Simulation summary

| Compound | Symmetry | Case | Theory | Remark | Result |
|---|---|---|---|---|---|
| amorphous Si₂N₂O with surface concentrations [NH₂] = 1.7 nm⁻², [OH] = 3.4 nm⁻² and [NH] = 3.4 nm⁻² | - | etch step (*N)(*O)2Si(NH2) + H2O(g) → (*O)2Si(NH2)(OH) + *NH (H2O breaking the Si-N back bond), cleavage of the 1.72 Å bond of the Si initially coordinated by O at 1.63 and 1.64 Å and N at 1.71 and 1.72 Å, cell area 1.18 nm² | r²SCAN+rVV10 | not checked against measurements; its edge-sharing tetrahedra may be unusually reactive; one patch of a glass that a learned potential made; one site of one small amorphous model; the surface is metastable, as it has a lower form | energy of reaction (infinitely separated reactants to product) -0.03 eV |
| baddeleyite-type hafnium oxide | - | Li interstitial defect neighboring Hf-site La, q = 0 | r²SCAN | such values missed their lab check | defect-induced change in the 1s binding energy of one oxygen atom 1.0 Å from the center of the defect (initial-state model, relative to the perfect crystal) -0.11 eV; defect-induced change in the 1s binding energy of one oxygen atom 2.2 Å from the center of the defect (initial-state model, relative to the perfect crystal) 0.06 eV; defect-induced change in the 1s binding energy of one oxygen atom 2.3 Å from the center of the defect (initial-state model, relative to the perfect crystal) -0.14 eV; initial-state O 1s ΔBE referenced to the defect-free host (1 atom, distance to defect center 2.6 Å, algebraic minimum over 2 nonequivalent sites at that distance) -0.25 eV; initial-state O 1s core-level binding energy shift relative to the pristine crystal for an atom 2.6 Å from the defect center (higher value of 2 inequivalent site types at that distance) 0.03 eV; defect-induced change in the 1s binding energy of one oxygen atom 2.9 Å from the center of the defect (initial-state model, relative to the perfect crystal) -0.21 eV |
| exchange reaction Ti(CH₃)Br₃(g) + Al(CH₃)₃(g) → Ti(CH₃)₂Br₂(g) + Al(CH₃)₂Br(g) | - | - | transition-state theory with Eckart tunneling on r²SCAN-D4//ωB97X-D3(BJ) | not checked against measurements; a lower saddle may exist; overstated, as the saddle lies below the reactants | log₁₀ of the rate coefficient in cm³ molecule⁻¹ s⁻¹ at 100 °C in the high-pressure limit -17.2; log₁₀ of the rate coefficient in cm³ molecule⁻¹ s⁻¹ at 200 °C in the high-pressure limit -16.8; log₁₀ of the rate coefficient in cm³ molecule⁻¹ s⁻¹ at 300 °C in the high-pressure limit -16.4; log₁₀ of the rate coefficient in cm³ molecule⁻¹ s⁻¹ at 400 °C in the high-pressure limit -16.2 |
| pristine tungsten (110) surface | - | one impact of a neutral 5 eV Cl atom, normal incidence, impact line 0.87 Å from a top W atom and 0.84 Å from another W atom 2.1 Å below the top, slab at 0 K | r²SCAN molecular dynamics | one trajectory, not a mean | maximum depth d_max of Cl below the topmost host atom (negative above it) -1.42 Å; projectile–W distance of closest approach 1.76 Å |
| an O vacancy near the interface of GeO2 on Ge(110) | - | 0.3 Å into the amorphous GeO2 from interface 1, at a site bonded to 2 Ge | TASK | one site in one model; one charge is only metastable; the carrier is trapped on other atoms nearby; a charge may be bound only by the small cell; the same calculation in HSE06 missed its lab check | -1/-2 trap level above the germanium valence band edge -0.62 eV |
| amorphous In-Ga-O with In:Ga = 1:2 | - | Ga atom (bonded to 5 O at 1.89 to 2.12 Å), quenched, defect-free, sample ID 5 | HSE06 on r²SCAN geometries | such values missed their lab check; a learned potential made the glass | ⁷¹Ga C_Q -22.7 MHz |
| reaction Al(Me-amd)(CH₃)* → Al(Me-amd)* + CH₃* on Cu(111) | - | Me-amd: N,N'-dimethylacetamidinate | rev-vdW-DF2 | this method puts whole depositions too far uphill | surface reaction energy ΔE, each adsorbate in its own cell 0.64 eV |
| CH₃OH adsorbed on the (211) face of iridium with an existing adlayer of 1.6 acac/nm² | - | 1.82 nm² cell, acac: acetylacetonate | rev-vdW-DF2 | this method missed its lab check on clean surfaces; the layer has a lower arrangement that the search missed; the search may have missed a lower arrangement of the layer | ΔE_ads (negative for stable adsorption) -1.09 eV |
| gas-phase reaction BCl₂F + HF → BClF₂ + HCl | - | - | ωB97X-D3(BJ) | - | ΔS_r(T = 298 K, P = 1 bar) 1.5 J/(mol K); change in zero-point energy on reaction -2.5 kJ mol⁻¹ |
| reaction Ni(CH2CHCH2)(Cp)* → Ni(CH2CCH2)(Cp)* + H* on Si-terminated NiSi2(111) precovered with 5.2 H per nm² | - | lateral cell area: 1.15 nm² | optB88-vdW//rev-vdW-DF2 | the same calculation in rev-vdW-DF2 missed its lab check on clean surfaces' barriers; the saddle is mainly another motion than the bond's breaking | activation barrier relative to the adsorbed reactant 1.33 eV; E_a,app (from the gas-phase reactant) -0.33 eV |
| amorphous Ga-Zn oxide (Ga:Zn = 1:2) | - | O atom (neighbours Zn at 1.90 Å (which has 4 O), Zn at 1.93 Å (4 O), Zn at 1.98 Å (4 O), Zn at 2.08 Å (4 O)), defect-free, quenched sample 7, rearranged to a lower form, 1 eV broadening, energy scale calibrated to ZnO's measured peak | LAK with a full core hole on r²SCAN geometries | not checked against measurements; a learned potential made the glass | oxygen K-edge photoabsorption cross section at peak 1 of 4 0.91 Mb; X-ray absorption cross-section σ at the 2nd of 4 O K-edge peaks 0.84 Mb; O K-edge XAS peak height (absolute cross section, 3rd of 4 peaks) 0.55 Mb; peak absorption cross section σ_peak at the oxygen K edge (4th peak out of 4) 0.44 Mb |
| amorphous SiO₂ surface model (OH coverage = 4.1 nm⁻²) | - | band of the antisymmetric C-H stretch of CH2 bonded to two C (2 modes per cell) at the reacting site after the step O-H* + SiMe3(NC4H8) → O-SiMe2(NC4H8)* + CH4, A_cell = 1.5 nm² | r²SCAN+rVV10 | not checked against measurements; one small patch, and a learned potential made the glass; the product may have lower forms | per-cell infrared absorption intensity for light polarized normal to the surface 15 km/mol |
| chd adsorbed on Ru(0001) precovered with 1.3 dmbd per nm² | - | 1.59 nm² cell, chd: 1,3-cyclohexadiene, dmbd: 2,3-dimethylbutadiene | r²SCAN+rVV10//rev-vdW-DF2 | the same calculation in rev-vdW-DF2 missed its lab check on clean surfaces; the clean surface's cell may differ in width | change in adsorption energy relative to the clean surface (positive = weaker binding) 0.39 eV |
| dissociation of adsorbed SiH₂Cl₂ into adsorbed SiH₂Cl and Cl on the Mo-covered, Si-terminated Mo₃Si(110) surface (17.7 Mo nm⁻²) | - | lateral cell area: 1.35 nm² | RPBE//rev-vdW-DF2 | a reactant or product has no intact minimum; further bonds break past the saddle | E_a,app (from the gas-phase reactant) -0.19 eV |
| zinc-blende GeSi | F-43m | Au on Si's site | DD-RSH-CAM | unreliable, as a larger cell changes the relaxation energy greatly | Franck–Condon shift for hole capture at charge -1 0.12 eV |
| rock-salt AlN co-doped with 25 at.% Zn and 25 at.% Sn (cation basis) | - | cell and ions relaxed to zero stress, single Al₂₄Zn₁₂Sn₁₂N₄₈ SQS cell | PBEsol | the same calculation in r2SCAN+rVV10 missed its lab check | total energy relative to the wurtzite structure 386.5 meV per formula unit |
| H_i close to the Si(111)–SiO₂ boundary | - | z = 0.1 Å into a-SiO₂ (z = 0 at interface 1), nearest bonded atoms 2 Si at q = +1 and 1 Si at q = -1 | r²SCAN | one site in one model; shallow levels aren't counted; its rebonding leaves an atom further out short of a bond | energetically favored charge state with E_F at the VBM of silicon 1 e; most stable charge state for a Fermi level at the Si conduction-band edge -1 e |
| amorphous In-Ga oxide (In:Ga = 1:1) | - | O atom (bonded to 2 In and 1 Ga; 3.14 Å from the defect) at an O vacancy holding two H (charge 0; as two H on metals; the missing O was bonded to 3 In and 1 Ga; nearest metals In at 1.9 Å, In at 2.1 Å, Ga at 2.4 Å, In at 2.5 Å and In at 3.9 Å) | HSE06 on r²SCAN geometries | such values missed their lab check; a learned potential made the glass | oxygen-17 quadrupolar coupling C_Q 5.03 MHz |
| wurtzite aluminum nitride | P6₃mc | Al-site Y neighboring Al-site Ti, charge 0, spin 1/2, about Cs symmetry, nucleus: Al with 4 N at 1.87 to 1.90 Å, 3.17 Å from the atom with the most spin, mean of 2 alike | PBEsol on HSE06 geometries | - | aluminum-27 nuclear quadrupole coupling eQV_zz/h 1.79 MHz; Voronoi spin population of the atom 0.006 electrons |
| PF₃ on (010)-oriented NiSi with a mixed Ni/Si terminating layer (crystal axes chosen so that b < a < c) | - | - | optB88-vdW//rev-vdW-DF2 | the same calculation in rev-vdW-DF2 missed its lab check on binding energies | free energy of adsorption with harmonic vibrational contributions at 200 °C and 10 Pa 0.22 eV; free energy of adsorption with harmonic vibrational contributions at 300 °C and 10 Pa 0.46 eV; free energy of adsorption with harmonic vibrational contributions at 400 °C and 10 Pa 0.71 eV |
| Si(110):H (1 H per top Si) | - | etch step (*Si)SiH3 + *Si-H → *Si-*Si + SiH4(g) (SiH4 leaving, with a neighbour's H; once the site has reacted with 2 H2), 1.25 nm² slab model | HSE06-D3(BJ)//r²SCAN+rVV10 | r2SCAN+rVV10 missed its lab check on barriers; a higher saddle may lie on the way; may include the relief of strain in an etched pit; the saddle covers only part of the step | reverse barrier height measured from the adsorbed product state 1.56 eV |
| amorphous multicomponent oxide with In, Ga and Zn cations in a mole ratio of 3:2:1 | - | Ga atom (with a share of the trapped electrons; neighbours O at 1.85, 1.90 and 1.91 Å; nearest metal Ga at 2.38 Å; 1.56 Å from the defect) at an O vacancy holding one H (charge -1; as H on metal; the missing O was bonded to 2 In and 2 Ga; nearest metals Ga at 1.6 Å, Ga at 1.7 Å, In at 2.5 Å, In at 2.9 Å and In at 3.5 Å) | r²SCAN | such values missed their lab check; a learned potential made the glass; metals trap two of the electrons, and in HSE06 such forms are almost never as stable as charge +1; includes a lasting rearrangement of the glass | ⁷¹Ga C_Q 20.9 MHz; EFG asymmetry parameter η 0.52 |
| gas-phase reaction Cr(iPr-amd)3 + H2O → Cr(OH)(iPr-amd)2 + HiPr-amd | - | iPr-amd: N,N'-diisopropylacetamidinato | transition-state theory on r²SCAN-D4//PBE0-D3(BJ) | not checked against measurements; the saddle lies below the separated products; the barrier from the reactants' complex may be much higher | log10 k_eff (s⁻¹) per molecule at 100 Pa co-reactant pressure and 400 °C -2.5 |
| amorphous Ga-Zn oxide (Ga:Zn = 2:1) | - | O atom (neighbours Ga at 1.81 Å (which has 4 O), Ga at 1.83 Å (4 O), Zn at 2.04 Å (5 O)), defect-free, quenched sample 7, 1 eV broadening, energy scale calibrated to ZnO's measured peak | r²SCAN with a full core hole | not checked against measurements; a learned potential made the glass | oxygen K-edge photoabsorption cross section at peak 1 of 3 0.97 Mb; X-ray absorption cross-section σ at the 2nd of 3 O K-edge peaks 0.96 Mb; O K-edge XAS peak height (absolute cross section, 3rd of 3 peaks) 0.37 Mb |